DFT results

We ran PBE+U on Gd₃SnGe₄ [No. 190] and found that its highest spin magnetic moment among all atomic sites is 6.930 μ_B.